HSE06 predicts that La on Zr's site next to a vacancy of O in monoclinic ZrO2 [P21/c] (charge 0, spin 1/2, on the O site with 3 Zr at a mean 2.09 Å, about C1 symmetry, nucleus: O with 4 Zr at 2.16 to 2.31 Å, 5.65 Å from the atom with the most spin) has an oxygen-17 hyperfine interaction tensor eigenvalue closest to zero of -16.2 MHz, an intermediate-magnitude principal value of the ¹⁷O hyperfine tensor of -16.3 MHz, a largest-magnitude principal value of the ¹⁷O hyperfine tensor of -21.8 MHz and a core contribution to the ¹⁷O Fermi contact term of 1.15 MHz.

PBEsol ΔSCF on r²SCAN+rVV10 geometries predicts that an O atom (in C4H12NO3Si; bonded to 2 O) of the adsorbed product of the step O-SiH2(NEt2)* + O3 → O-SiH(NEt2)(OOOH)* (earlier: SiH2(NEt2)2 binds at O-H and loses NEt2 as HNEt2) on α-cristobalite SiO2(101) with 4.9 single silanols per nm² (coverage 0.61 per nm²) (remark: its lab check passed, but had no case like this; the product may have lower forms; less sure, as electrons probably drifted into a level that the hole pulls down) has an EB(O 1s) (adsorbate-free surface E_vac = 0, calibrated to one experimental line) of 540.99 eV and an O 1s binding energy shift relative to the substrate peak of 3.05 eV.

PBEsol on HSE06 geometries gives Fe_Ge in rutile GeO₂ (charge -1, spin 5/2, about D2h symmetry, nucleus: Ge with 6 O at 1.85 to 1.93 Å, 3.42 Å from the atom with the most spin, mean of 4 alike) (remark: the isotropic part lacks core polarization) an isotropic hyperfine coupling A_iso of the ⁷³Ge nucleus of -1.34 MHz and a uniaxial part (A∥ − A_iso)/2 of the Ge-73 hyperfine tensor of -0.10 MHz.

ωB97M-V//ωB97X-D3(BJ) gives the gas-phase ion-pair formation e⁻ + TaCl4(Me-amd) → TaCl3(Me-amd)⁺ + Cl⁻ + e⁻ (Me-amd: N,N'-dimethylacetamidinato) (remark: not checked against measurements) a reaction threshold energy from thermochemistry at 0 K of 6.28 eV.